{"compound": "Sr3As4", "space_group": "Fdd2", "system": "temperature: 600, bands: hse06, carriers: electrons, doping: 19", "method": "perturbation theory (r2SCAN)", "electronic dielectric constant supplied to AMSET": 9.6}
{"compound": "AgInTe2", "space_group": "I-42d", "system": "temperature: 600, bands: hse06, carriers: electrons, doping: 19", "method": "perturbation theory (r2SCAN)", "electronic dielectric constant supplied to AMSET": 9.7}
{"compound": "BaLaThCu3Sb4", "space_group": "Cc", "system": "temperature: 300, bands: hse06, carriers: holes, doping: 19", "method": "perturbation theory (r2SCAN)", "electronic dielectric constant supplied to AMSET": 22.0}
{"compound": "chalcopyrite AgGaTe2", "system": "temperature: 600, bands: hse06, carriers: holes, doping: 19", "method": "perturbation theory (r2SCAN)", "electronic dielectric constant supplied to AMSET": 9.9}
{"compound": "BaCu2SnTe4", "space_group": "Ama2", "system": "temperature: 300, bands: hse06, carriers: holes, doping: 19", "method": "perturbation theory (r2SCAN)", "electronic dielectric constant supplied to AMSET": 10.9}
{"compound": "CuGaTeSe", "space_group": "Cc", "system": "temperature: 600, bands: hse06, carriers: holes, doping: 19", "method": "perturbation theory (r2SCAN)", "electronic dielectric constant supplied to AMSET": 10.6}
{"compound": "ordered W0.75Mo0.25Te2", "space_group": "P6_3/mmc", "system": "temperature: 900, bands: hse06, carriers: electrons, doping: 19", "method": "perturbation theory (r2SCAN)", "electronic dielectric constant supplied to AMSET": 14.7}
{"compound": "Zn2AuGaTe4", "space_group": "I-42m", "system": "temperature: 600, bands: hse06, carriers: holes, doping: 19", "method": "perturbation theory (r2SCAN)", "electronic dielectric constant supplied to AMSET": 10.5}
{"compound": "ordered AgIn0.5Ga0.5Te2", "space_group": "I-4", "system": "temperature: 900, bands: hse06, carriers: holes, doping: 19", "method": "perturbation theory (r2SCAN)", "electronic dielectric constant supplied to AMSET": 9.8}
{"compound": "TlInSeS", "space_group": "R3m", "system": "temperature: 300, bands: hse06, carriers: electrons, doping: 19", "method": "perturbation theory (r2SCAN)", "electronic dielectric constant supplied to AMSET": 9.9}
{"compound": "BePo", "space_group": "P6_3mc", "system": "temperature: 900, bands: hse06, carriers: electrons, doping: 19", "method": "perturbation theory (r2SCAN)", "electronic dielectric constant supplied to AMSET": 8.2}
{"compound": "ordered NaInSb3.5As0.5", "space_group": "P2_1/m", "system": "temperature: 600, bands: hse06, carriers: electrons, doping: 19", "method": "perturbation theory (r2SCAN)", "electronic dielectric constant supplied to AMSET": 12.7}
{"compound": "CuAu2TaTe4", "space_group": "P3_1", "method": "perturbation theory (r2SCAN)", "electronic dielectric constant supplied to AMSET": 9.0}
{"compound": "ordered TlIn0.5Ga0.5Te2", "space_group": "P4/nbm", "method": "perturbation theory (r2SCAN)", "electronic dielectric constant supplied to AMSET": 11.5}
{"compound": "BaMg2Sb2", "space_group": "P-3m1", "system": "temperature: 300, bands: hse06, carriers: electrons, doping: 19", "method": "perturbation theory (r2SCAN)", "electronic dielectric constant supplied to AMSET": 8.8}
{"compound": "Sr3LaBi3", "space_group": "C2", "method": "perturbation theory (r2SCAN)", "electronic dielectric constant supplied to AMSET": 12.6}
{"compound": "Ag2CdSiTe4", "space_group": "I-42m", "system": "temperature: 600, bands: hse06, carriers: electrons, doping: 19", "method": "perturbation theory (r2SCAN)", "electronic dielectric constant supplied to AMSET": 9.4}
{"compound": "CdSb2I2", "space_group": "R-3m", "system": "temperature: 900, bands: hse06, carriers: electrons, doping: 19", "method": "perturbation theory (r2SCAN)", "electronic dielectric constant supplied to AMSET": 7.7}
{"compound": "PbSnS2", "space_group": "P2_1/c", "system": "temperature: 600, bands: hse06, carriers: electrons, doping: 19", "method": "perturbation theory (r2SCAN)", "electronic dielectric constant supplied to AMSET": 11.8}
{"compound": "NaTl6In7S14", "space_group": "R-3", "system": "temperature: 600, bands: hse06, carriers: electrons, doping: 19", "method": "perturbation theory (r2SCAN)", "electronic dielectric constant supplied to AMSET": 8.4}
{"compound": "BaPo", "space_group": "P6_3/mmc", "system": "temperature: 900, bands: hse06, carriers: electrons, doping: 19", "method": "perturbation theory (r2SCAN)", "electronic dielectric constant supplied to AMSET": 6.1}
{"compound": "Y4C3", "space_group": "I-43d", "system": "temperature: 600, bands: hse06, carriers: holes, doping: 19", "method": "perturbation theory (r2SCAN)", "electronic dielectric constant supplied to AMSET": 13.8}
{"compound": "SnGeS2", "space_group": "P21/c", "system": "temperature: 600, bands: hse06, carriers: electrons, doping: 19", "method": "perturbation theory (r2SCAN)", "electronic dielectric constant supplied to AMSET": 11.7}
{"compound": "Pb3Te2Se", "space_group": "P-3m1", "system": "temperature: 900, bands: hse06, carriers: electrons, doping: 19", "method": "perturbation theory (r2SCAN)", "electronic dielectric constant supplied to AMSET": 21.4}